DFT results

clean silicon (111) surface with a 2×2 array of adatoms, reaction GaCl3(g) → GaCl2* + Cl* (dissociative adsorption; GaCl2 goes to the Si rest atom and Cl to the Si adatom) at an adatom and the nearest rest atom (bare Si and bare Si), 1.54 nm² surface cell; r2SCAN+rVV10; zero-point vibrational contribution to ΔE_ads in the pre-reaction state: 0.02 eV; ZPE correction to the reaction energy, separated reactants → product: 0.05 eV
hydroxylated α-Al₂O₃(0001) with 15.3 bridging OH/nm², reaction O-H* + WCl5 → O-WCl4* + HCl (first ligand exchange), 1.37 nm² surface cell; r2SCAN+rVV10; zero-point vibrational contribution to ΔE_ads in the pre-reaction state: -0.03 eV; zero-point correction to ΔE_rxn, from the separated reactants to the separated products: -0.13 eV
amorphous Si3N4 with 4.3 NH2 and 4.3 NH per nm², etch step (*N)2(*NH)Si(NH2) + H2O(g) → (*N)2Si(NH2)(OH) + *NH2 (H2O breaking the Si-N back bond (to *NH)), at the Si that starts bonded to N at 1.71, N at 1.71, N at 1.81 and N at 1.85 Å, whose 1.71 Å bond breaks, 1.16 nm² cell; r2SCAN+rVV10 (remark: one patch of a glass that a learned potential made; one site of one small amorphous model; the surface is metastable, as it has a lower form); vibrational zero-point correction to ΔE_ads of the unreacted molecule: 0.12 eV
otherwise H-passivated 4H-SiC(0001), reaction C2H4(g) → C2H4* (addition to dangling bonds; one C atom bonds to the bare site) at a bare Si atom, neighbouring Si site occupied by H, cell area 0.98 nm²; r2SCAN+rVV10; zero-point vibrational contribution to ΔE_ads in the pre-reaction state: 0.03 eV; ZPE correction to the reaction energy, separated reactants → product: 0.02 eV
bare Cu(111), reaction MoO2Cl2 → MoO2Cl* + Cl* (dissociative adsorption), 0.88 nm² cell; r2SCAN+rVV10; zero-point vibrational contribution to ΔE_ads in the pre-reaction state: -0.01 eV; ZPE correction to the reaction energy, separated reactants → product: -0.01 eV
(101)-oriented alpha-cristobalite SiO₂ with a silanol number of 4.9 OH/nm2 (all single silanols), reaction O-SiHMe2* + H → O-SiHMe(CH2)* + H2 (hydrogen abstraction by a radical; following O-H* + SiH2Me2 → O-SiHMe2* + H2; the grafted Si is bonded to one O of the surface), 1.63 nm² supercell; r2SCAN+rVV10 (remark: no other adsorption site was searched); ΔZPE_ads (pre-reaction state): 0.02 eV
hydroxyl-terminated m-HfO₂(1̄11) with 2.3 terminal and 2.3 bridging OH groups per nm², etch step *Hf + *OH + HBr(g) → *Hf-Br + H2O(g) (HBr turning OH into H2O), 1.31 nm² surface cell; r2SCAN+rVV10; change in zero-point energy on adsorption, before reaction: 0.05 eV; change in zero-point energy from the separated reactants to the separated products: 0.05 eV
clean molybdenum (110) surface, reaction ZnEt2 → ZnEt* + Et* (dissociative adsorption), 1.12 nm² surface cell; r2SCAN+rVV10; zero-point vibrational contribution to ΔE_ads in the pre-reaction state: -0.04 eV; ZPE correction to the reaction energy, separated reactants → product: -0.06 eV
amorphous InGaZnO₄ with 6.9×10¹⁴ OH/cm², reaction O-Hf(NMe2)3* + H2O → O-Hf(NMe2)2(OH)* + HNMe2 (co-reactant's ligand exchange; following O-H* + Hf(NMe2)4 → O-Hf(NMe2)3* + HNMe2; the grafted Hf is bonded to one O and one OH of the surface), 1.16 nm² surface cell; r2SCAN+rVV10 (remark: one patch of a glass that a learned potential made); zero-point vibrational contribution to ΔE_ads in the pre-reaction state: 0.12 eV
bare anatase TiO₂(101), etch step CCl4(g) → CCl3 (near the surface, with no covalent bond to it) + Cl (on 1 Ti), where the CCl3 is held as a cation (CCl4 breaking its C-Cl bond), 1.16 nm² surface cell; r2SCAN+rVV10; change in zero-point energy on adsorption, before reaction: 0.02 eV; ZPE correction to the reaction energy (separated reactants → product): 0.01 eV
H-covered 2×2 GaN(0001) with adsorbed N adatoms, reaction Mg(C5H5)2(g) + H* → MgC5H5* + C5H6(g) (exchange with a surface group; the molecule's C atom bonds to the surface group's H atom, and the rest of the molecule stays on the surface) at a surface N adatom, 1.05 nm² surface cell; r2SCAN+rVV10; zero-point vibrational contribution to ΔE_ads in the pre-reaction state: 0.00 eV; zero-point correction to ΔE_rxn, from the separated reactants to the separated products: -0.04 eV
MgCl₂(101̄4) facet, ligand transfer Cl* + Al(CH3)3 → CH3* + AlCl(CH3)2, which hands CH3 to a top Mg atom (originally bonded to 5 Cl), 1.56 nm² surface cell; r2SCAN+rVV10; change in zero-point energy on adsorption, before reaction: 0.08 eV; change in zero-point energy from the separated reactants to the separated products: 0.00 eV
fluorinated monoclinic ZrO2(-111), with 18.0 F per nm², etch step *ZrF4 + HCl(g) → *ZrF4-Cl + H (on 1 O) (HCl splitting its H-Cl bond), at a site with one Zr that starts bonded to O at 1.97, O at 1.99, O at 2.24, F at 2.02, F at 2.07, F at 2.16 and F at 2.36 Å, 1.33 nm² cell; r2SCAN+rVV10 (remark: the surface is metastable, as it has a lower form); vibrational zero-point correction to ΔE_ads of the unreacted molecule: 0.06 eV
SrF₂(111) facet, ligand transfer F* + Al(CH3)3 → CH3* + AlF(CH3)2, which hands CH3 to a top Sr atom (originally bonded to 7 F), 1.29 nm² surface cell; r2SCAN+rVV10; change in zero-point energy on adsorption, before reaction: 0.09 eV
TiN (100) surface, no adsorbates, etch step NF3(g) → 2 F (each on 1 Ti) + NF (on 2 Ti) (NF3 breaking its N-F bond), 1.16 nm² surface cell; r2SCAN+rVV10; change in zero-point energy on adsorption, before reaction: 0 eV; ZPE correction to the reaction energy (separated reactants → product): -0.02 eV
otherwise H-terminated Si(110), reaction GeCl2(g) → GeCl2* (addition to dangling bonds; the Ge atom bridges the two sites) at two bonded surface atoms (bare Ge and bare Ge), 1.25 nm² surface cell; r2SCAN+rVV10 (remark: one of the step's bonds has already formed); zero-point vibrational contribution to ΔE_ads in the pre-reaction state: 0.02 eV